compound	space group	system	method	remark	result
Gd2CrTaO7	Imma	-	r2SCAN+U	-	mean atomic volume 12.3 Å³/atom
Zn4In2O7	P63/mmc	-	HSE06 with spin-orbit coupling where it matters, over all directions	-	effective mass of electrons 0.28 m_e
monoclinic Ca$_{2}$RhVO$_{6}$	P2$_{1}$/c	-	r2SCANh	without LO-TO splitting	highest phonon wavenumber at q = 0 (without LO–TO splitting) 780 cm-1
epsilon-Cu$_{3}$Sn	Pmmn	-	r2SCAN, from the Fermi surface	-	⟨ħω_p⟩ 7.43 eV
rhombohedral KPaO$_{3}$	R-3c	(01-12) facet	r²SCAN	-	ionization potential (IP) 4.43 eV
rhombohedral LuHfN$_{2}$	R-3m	-	r²SCAN	-	E$_{f}$ -2.03 eV/atom
tetragonal LiAgCdSnSe$_{4}$	I-4	-	r²SCAN	-	mean atomic volume 27.1 Å³/atom
CaSi4(CN2)3N4	P2	-	PBE0	-	calculated minimum direct band gap 5.98 eV; ρ 2.21 g/cc; energy above the lowest-energy combination of other phases 115 meV per atom